crystal, symmetry, system, method, remark, surface energy [J/m²]
YScIr, Pnma, "(001) surface, 8.6 Å film", HSE06, doubtful: it includes the strain energy of another functional's geometry, 1.17